Calculated properties

Calculations on polar Pca2₁ orthorhombic Hf₀.₅Zr₀.₅O₂ (clamped to the polar phase's (011) plane at 0% biaxial strain, in its own lowest orientation, one quasi-random Hf16Zr16O64 cell) with HSE06 on r²SCAN+rVV10 geometries (remark: not checked against measurements) yield a HOMO energy relative to the polar Pca2_1 film, anion-aligned of 0.00 eV and an E_CBM − E_CBM(polar Pca21 film), aligned at the anions of 0.00 eV.
Calculations on vacancy-containing ZrO₂, antipolar o-phase (Pbca), 3.12% of O lattice sites unoccupied without compensation (clamped to the polar phase's (111) plane at 0% biaxial strain, in its own lowest orientation, Zr32O62 cell) with HSE06 on r²SCAN+rVV10 geometries (remark: not checked against measurements) yield a HOMO energy relative to the polar Pca2_1 film, anion-aligned of 0.14 eV and an E_CBM − E_CBM(polar Pca21 film), aligned at the anions of -0.16 eV.
Calculations on polar orthorhombic (Pca21) ZrO2 with Be on 3.12% of the cation sites and compensating vacancies on 1.56% of the O sites (clamped to the polar phase's (111) plane at 0% biaxial strain, in its own lowest orientation, one quasi-random Zr31BeO63 cell) with HSE06 on r²SCAN+rVV10 geometries (remark: not checked against measurements) yield a HOMO energy relative to the polar Pca2_1 film, anion-aligned of 0.00 eV and an E_CBM − E_CBM(polar Pca21 film), aligned at the anions of 0.00 eV.
With HSE06 on r²SCAN+rVV10 geometries, we obtain for orthorhombic (oIII, Pca2_1) HfO₂ with 3.12% of its oxygen sites left vacant without charge compensation (clamped to the polar phase's (001) plane at -2% biaxial strain, in its own lowest orientation, Hf32O62 cell) (remark: not checked against measurements) a HOMO energy relative to the polar Pca2_1 film, anion-aligned of 0.06 eV and an E_CBM − E_CBM(polar Pca21 film), aligned at the anions of -0.03 eV.
Calculations on t-HfO₂:Ca (P42/nmc) with 6.25% Ca on the cation sublattice and 3.12% charge-compensating V_O on the O sublattice (clamped to the polar phase's (001) plane at 0% biaxial strain, in its own lowest orientation, one quasi-random Hf30Ca2O62 cell) with HSE06 on r²SCAN+rVV10 geometries (remark: not checked against measurements; the tetragonal cell is distorted, and is tetragonal only on average) yield a HOMO energy relative to the polar Pca2_1 film, anion-aligned of 0.02 eV and an E_CBM − E_CBM(polar Pca21 film), aligned at the anions of 0.66 eV.
With HSE06 on r²SCAN+rVV10 geometries, we obtain for calcium-doped Hf₀.₅Zr₀.₅O₂, antipolar orthorhombic phase (Pbca), 6.25% of cation sites doped, 3.12% of oxygen sites vacant as compensation (clamped to the polar phase's (001) plane at 0% biaxial strain, in its own lowest orientation, one quasi-random Hf15Zr15Ca2O62 cell) (remark: not checked against measurements) a HOMO energy relative to the polar Pca2_1 film, anion-aligned of -0.11 eV and an E_CBM − E_CBM(polar Pca21 film), aligned at the anions of 0.07 eV.
Calculations on barium-doped Hf₀.₅Zr₀.₅O₂, antipolar orthorhombic phase (Pbca), 3.12% of cation sites doped, 1.56% of oxygen sites vacant as compensation (clamped to the polar phase's (111) plane at 0% biaxial strain, in its own lowest orientation, one quasi-random Zr16Hf15BaO63 cell) with HSE06 on r²SCAN+rVV10 geometries (remark: not checked against measurements) yield a HOMO energy relative to the polar Pca2_1 film, anion-aligned of -0.09 eV and an E_CBM − E_CBM(polar Pca21 film), aligned at the anions of 0.04 eV.
Calculations on Lu-doped polar orthorhombic HfO₂ (Pca2₁) with Lu on 6.25% of cation sites and charge-compensating vacancies on 1.56% of O sites (clamped to the polar phase's (111) plane at -2% biaxial strain, in its own lowest orientation, one quasi-random Hf30Lu2O63 cell) with HSE06 on r²SCAN+rVV10 geometries (remark: not checked against measurements) yield a HOMO energy relative to the polar Pca2_1 film, anion-aligned of 0.00 eV and an E_CBM − E_CBM(polar Pca21 film), aligned at the anions of 0.00 eV.